Computed values

Q: What does PBEsol give for the band of the Hf-O stretch of O bonded to two Al and Hf (mixed with the Al-O stretch of O bonded to two Al and Hf; one mode per cell) at the reacting site after the step O-HfCl3* + H2O → O-HfCl2(OH)* + HCl (earlier: HfCl4 binds at O-H and loses Cl as HCl) on hydroxylated α-Al2O3(0001), with 15.3 bridging OH per nm² (1.4 nm² cell) (remark: the product may have lower forms)?
A: The ⟨d⟩ of the stretching bonds is 1.978 Å.

Task: estimate the rev-vdW-DF2 result for an ordered monolayer of the carboxylic acid C13H10O2 (R-COOH → RCOO* + H*, R = biphenyl-4-yl, H* on a surface anion) on unfunctionalized GaN(10-10) (2.43 × 10¹⁴ molecules/cm², 2 per cell) (remark: this kind of calculation missed its lab check).
Answer: monolayer height, measured from the uncoated surface's highest atom to the molecules' highest atom with H omitted 6.9 Å

Task: estimate the HSE06 ΔSCF on r2SCAN geometries result for the metal atom (of those within 4 Å) whose 1s level changes most at an O vacancy (charge +2) in amorphous indium gallium zinc oxide with an atomic ratio of In:Ga:Zn = 2:1:3 (remark: not checked against measurements; a learned potential made the glass; without the cell's charged background, about 0.2 eV higher per unit of positive charge; some sites include a lasting rearrangement of the glass).
Answer: lowest shift in Zn 2p core-electron binding energy (ΔCEBE) among 17 zinc sites, measured from the zinc mean in the defect-free film -0.50 eV, Zn 2p core-level binding energy shift relative to the Zn average in the defect-free film (maximum over 17 sites where the atom is Zn) 1.24 eV, Zn 2p core-level shift (CLS) averaged over the 5 sites with 3 O as bonded neighbours and referenced to the mean Zn binding energy in the defect-free film 0.78 eV and Zn 2p core-level shift (CLS) averaged over the 11 sites with 4 O as bonded neighbours and referenced to the mean Zn binding energy in the defect-free film 0.29 eV

Q: What does HISS give for a missing Si atom close to the HfSiO<sub>4</sub>/Si(001) heterointerface (8.6 Å deep on the Si side of interface 1, upper Si(001)/HfSiO<sub>4</sub>, 4-fold Si-bonded site, Fermi level at the valence-band maximum of Si, relative to Si) (remark: one site in one model; a nearby site is lower; a lower state of another sort isn't counted; not checked against measurements)?
A: The defect formation energy E<sub>f</sub> for q = +2 is 4.32 eV.